PBEsol on HSE06 geometries run on MgO (magnesium oxide) [#225], F_O-B_Mg complex, charge -1, spin 1/2, about Cs symmetry, nucleus: F with 4 Mg at 1.88 to 2.18 Å, part of the defect, 2.55 Å from the atom with the most spin (remark: in a test radical the isotropic part was over 25% off the all-electron value) finished: a_iso(¹⁹F) = 61.3 MHz, ¹⁹F dipolar hyperfine coupling T (A∥ = A_iso + 2T) = 18.9 MHz
DD-PBE0 on HSE06 geometries run on 4H-silicon carbide [#186], Mg_Si-F_C complex, 4H polytype, charge 0, spin 1/2, on the hexagonal site of C and the quasi-cubic site of Si, about C1 symmetry, nucleus: F with 2 Si at 1.80 to 2.03 Å and 1 Mg at 2.06 Å, part of the defect, 2.62 Å from the atom with the most spin (remark: this charge is never the stable one) finished: a_iso(¹⁹F) = 1294 MHz, ¹⁹F dipolar hyperfine coupling T (A∥ = A_iso + 2T) = 60.8 MHz, site spin magnetisation (Voronoi-cell integration) = 0.110 electrons